Crystal; Space group; Case; Theory; Surface energy [J m-2]
MoPAs; Cmc21; (010) surface, 17.2 Å film; MACE-MPA-0 (machine-learned potential); 0.79
orthorhombic Cu₃ZnAl₂; Imma; (0 0 1) surface, 12.5 Å film; r²SCAN; 1.13